Relaxed structures from a DFT study of a recoiling Al atom in AlAs (F-43m); bonded to 4 As, 144-atom cell at 0 K, 38° from pointing at a bonded neighbour, on a line that passes 0.2 Å from the Al atom 4.0 Å ahead

They can include metastable forms, forms that only their symmetry keeps from distorting, and reference structures, such as a clean host or a free molecule. Many lattices were held, and may come from another functional. Learned potentials proposed many of the starting structures, and made any amorphous part.

A supercell after a recoil (72 Al and 72 As atoms), relaxed in r2SCAN:
144
Lattice="11.3525 -8.5144 -8.5144 11.3525 -8.5144 8.5144 -11.3525 -8.5144 8.5144" pbc="T T T"
As 9.974 -9.898 -7.084
Al 8.558 -8.465 -5.679
Al 11.447 -11.223 -5.599
As 7.147 -9.894 -4.25
As 10.011 -12.726 -4.244
As 15.505 -12.604 -4.097
As 12.941 -10.044 -4.101
Al 5.733 -14.143 -2.856
Al 17.002 -14.098 -2.92
Al 11.468 -14.073 -2.752
Al 8.6 -11.303 -2.842
Al 5.728 -8.47 -2.844
As 12.933 -12.613 -1.534
As 9.981 -15.584 -1.421
As 4.283 -15.548 -1.439
As 15.649 -15.533 -1.42
As 7.134 -12.727 -1.418
As 4.304 -9.885 -1.418
As 10.011 -9.901 -1.418
As 7.148 -7.06 -1.421
As 4.315 -4.221 -1.413
Al 8.64 -14.084 -0.057
Al 14.159 -14.075 -0.07
Al 11.47 -11.393 -0.074
Al 0.008 -16.982 0.011
Al 11.421 -16.969 0.009
Al 17.056 -16.958 -0.02
Al 2.867 -14.136 -0.007
Al 0.04 -11.31 0.013
Al 5.735 -11.288 -0.001
Al 2.891 -8.466 0.011
Al 8.586 -8.489 -0.023
Al 5.72 -5.67 0.006
Al 0.06 -5.62 0.029
Al 2.789 -2.888 -0.048
As 4.283 -18.426 1.442
As 9.999 -18.425 1.405
As 15.662 -18.399 1.417
As 12.839 -15.561 1.419
As 18.483 -15.565 1.418
As 1.441 -15.538 1.397
As -1.39 -12.724 1.416
As 4.284 -12.703 1.404
As 9.981 -12.722 1.44
As 15.649 -12.726 1.389
As 1.454 -9.879 1.421
As 7.15 -9.882 1.42
As 12.819 -9.905 1.388
As 4.289 -7.051 1.434
As -1.364 -7.042 1.435
As 7.106 -15.6 1.452
As 1.461 -4.216 1.481
Al 11.416 -19.832 2.846
Al 17.08 -19.813 2.841
Al 14.241 -16.979 2.835
Al 0.006 -14.152 2.843
Al 11.421 -14.149 2.826
Al 17.055 -14.129 2.811
Al -2.801 -11.3 2.841
Al 2.877 -11.281 2.847
Al 8.569 -11.293 2.839
Al 14.238 -11.313 2.802
Al 5.726 -8.462 2.835
Al 2.627 -17.044 2.906
Al 5.663 -17.046 2.894
Al 8.673 -17.015 2.873
Al 5.693 -14.032 2.872
Al 0.064 -8.442 2.863
Al -2.767 -5.607 2.86
Al 2.966 -5.579 2.922
As 9.971 -21.248 4.244
As 1.46 -12.731 4.243
As 15.656 -21.239 4.256
As 7.122 -18.422 4.279
As 12.825 -18.404 4.261
As -1.378 -15.576 4.27
As 4.287 -15.585 4.279
As 15.662 -15.562 4.256
As 9.999 -15.547 4.282
As -4.216 -12.733 4.251
As 7.156 -12.705 4.286
As 12.826 -12.724 4.256
As -1.366 -9.889 4.255
As 4.296 -9.874 4.26
As 9.99 -9.885 4.26
As 7.135 -7.054 4.266
As -4.204 -7.048 4.252
As 1.464 -7.02 4.273
Al 0.095 -17.063 5.593
Al -5.645 -11.318 5.649
Al 11.393 -22.671 5.678
Al 14.245 -19.822 5.68
Al 11.417 -16.99 5.69
Al -2.796 -14.151 5.669
Al 14.233 -14.154 5.672
Al 8.572 -14.134 5.701
Al 0.047 -11.299 5.683
Al 5.706 -11.283 5.685
Al 11.401 -11.313 5.671
Al -2.787 -8.466 5.665
Al 8.553 -8.471 5.669
Al 2.883 -8.432 5.682
Al 8.611 -19.92 5.777
Al 2.787 -14.094 5.776
Al 5.66 -17.05 5.936
As 4.151 -18.562 6.974
As 9.964 -24.075 7.093
As 7.082 -21.247 7.104
As 12.808 -21.234 7.089
As 9.971 -18.387 7.106
As 1.461 -15.626 7.1
As 12.819 -15.561 7.109
As 7.164 -15.541 7.122
As -1.361 -12.739 7.089
As 4.315 -12.731 7.108
As 9.991 -12.718 7.111
As -4.199 -9.918 7.072
As 1.471 -9.884 7.095
As 7.137 -9.884 7.099
As 12.812 -9.87 7.104
Al -5.66 -8.506 8.4
Al 8.533 -22.653 8.507
Al 5.648 -19.738 8.47
Al 2.968 -17.064 8.463
Al 0.06 -14.171 8.504
Al -2.781 -11.328 8.505
Al 2.878 -11.3 8.525
Al 8.556 -11.299 8.522
Al 8.555 -16.978 8.558
Al 5.722 -14.151 8.557
As 7.132 -18.411 9.94
As -1.362 -15.58 9.927
As 4.288 -15.576 9.937
As -4.186 -12.754 9.908
As 1.465 -12.738 9.931
As 7.148 -12.723 9.946
Al 0.068 -17.011 11.324
Al 5.725 -16.979 11.349
Al -2.794 -14.187 11.348
Al 2.889 -14.153 11.353
Al -5.689 -11.567 11.42
As 4.296 -18.404 12.76
As 1.454 -15.567 12.764
Al 2.876 -16.991 14.168
